First-principles data

Crystal  System  Theory  Remark  Isotropic ¹¹⁵In hyperfine coupling (mean over 8 sites where that is In) [MHz]  A_iso(¹¹⁵In) (min. of 8 sites where that metal is In) [MHz]  Isotropic ¹¹⁵In HFCC (maximum over 8 sites with In as that atom) [MHz]  Scatter (1σ) of the isotropic ¹¹⁵In hyperfine coupling (over 8 sites where that is In) [MHz]
amorphous InGaZnO4 of low density (5.24 g/cm³)  metal with the most spin at an O vacancy holding one H (charge 0; with one electron trapped on metals)  LAK on r2SCAN geometries  not checked against measurements; a learned potential made the glass; the isotropic part lacks core polarization; such forms are almost never the stable ones; some sites may ionize in a larger cell  4924  2721  7016  1625